Simulation summary

* AlF3(01-12) [R-3c]/GeSe(100) [Pnma] stack: r2SCAN+rVV10 W_sep 0.20 J/m2, minimum distance across the interface d_min 2.83 angstrom, interface dipole Δ -0.10 eV
* amorphous Sr0.8Nb0.2O1.3 on 4H-SiC: r2SCAN with hybrid band edges (remark: a learned potential made the glass) hole injection barrier 2.236 eV